First-principles data

GFN1-xTB (tight binding) run on ordered WS₁.₇₅Se₀.₂₅ (Pm), -2.4% (001) biaxial strain, out-of-plane dimension fixed finished: energy relative to the unstrained cell = 15.51 meV/atom, mean in-plane stress, positive in tension = -6.321 GPa
PET-OMAD-S (machine-learned potential) run on HfTiS4 (Cmmm), +4.5% biaxial strain in the (001) plane finished: energy relative to the unstrained cell = 34.43 meV/atom, mean in-plane stress, positive in tension = 5.618 GPa